Simulation summary

## amorphous HfO2 with 6.7 OH per nm², reaction O-H* + HfCp(NMe2)3 → O-Hf(C5H5)(NMe2)2* + HNMe2 (HfCp(NMe2)3 = (cyclopentadienyl)tris(dimethylamido)hafnium) at a full inhibitor layer of butylamine (bound by BuNH2 + OH* → C4H10N* + H2O; 4.2 per nm²), 1.19 nm² cell
r²SCAN+rVV10 results
remark: not checked against measurements; a surface atom is drawn up, over an unknown barrier; one patch of a glass that a learned potential made; the separated products may be too high
E(separated products) − E(separated reactants): 1.76 eV

## vitreous Na2Si2O5, reaction Si-O + H2O → Si-OH + H-O of one molecule with one Si-O bond, one representative site: d(Si–O) = 1.63 Å, attacked Si neighbors 4 O, leaving O neighbors 2 Si + 1 Na, ∠Si–O–X = 117°, 122° from this bond
PBE0-D3(BJ) on r²SCAN+rVV10 geometries results
remark: barely checked against measurements; a learned potential made the glass; other bonds change too; probably about 0.2 eV too low, to judge by coupled cluster on molecules; the search is unsure in glasses with a metal; the highest of 2 saddles; a higher saddle may lie on the way
TS energy (relative to the isolated molecule and bare glass): 1.28 eV

## the gas-phase reaction Zn(nPr)Cl → ZnHCl + propene
r²SCAN-D4//PBE0-D3(BJ) results
remark: not checked against measurements
Δ‡H at 298 K (one step): 191.3 kJ/mol

## oxygen-vacancy–sulfur complex near the interface of an amorphous Al2O3 film on amorphous In3GaZn2O8, within non-crystalline Al2O3, 0.4 Å from interface no. 1
HISS results
remark: one site in one model; the passivant doesn't stay bonded at the defect; its depth differs with its charge; the same calculation in HSE06 missed its lab check
(+4/+2) charge transition level above the VBM of amorphous In3GaZn2O8: 2.02 eV